First-principles data

When the intermediate in the aqueous cleavage of the Ge-Si bond of GeH(SiH3)(OH)-SiH3 (a cluster model of SiGe) by F⁻ with NH4⁺ (3 further explicit waters, etchant at 1 mol/L, its parts already together, direct path with no adduct; at this point: with the bond broken and a new group on the center) is calculated with B3LYP-D4/C-PCM, the Ge–Si distance to the leaving group is 4.181 Å, the new-bond length d(Ge–F) is 1.827 Å and the entering group–reaction centre–leaving group bond angle is 101 degrees.
We ran B3LYP-D4/C-PCM on the first intermediate in the aqueous oxidation of the Ge-Si bond of GeH(OH)2-SiH3 (a cluster model of SiGe) by H2O2 with HF (3 further explicit waters, etchant at 1 mol/L, its parts already together, multistep oxidation; at this point: with the bond broken and nothing in its place) and found that its Ge–Si distance to the leaving group is 5.322 Å.
We ran B3LYP-D4/C-PCM on the second transition state for Ge–Si bond cleavage in the SiGe cluster model Ge(OH)3-SiH3 by HF and H3O⁺ in aqueous solution (3 further explicit waters, etchant at 1 mol/L, its parts already together, associative path; at this point: Ge-Si breaks and 3 H transfers) and found that its Ge–Si distance to the leaving group is 3.468 Å and its magnitude of the unstable-mode frequency is 114 1/cm.
When TS3 for Ge–Si cleavage by HF in the SiGe cluster model Ge(SiH3)(OH)2-SiH3 in aqueous solution (6 further explicit waters, etchant at 1 mol/L, associative path; at this point: 2 H transfers) is calculated with B3LYP-D4/C-PCM, the Ge–Si distance to the leaving group is 4.114 Å and the magnitude of the unstable-mode frequency is 1155 1/cm.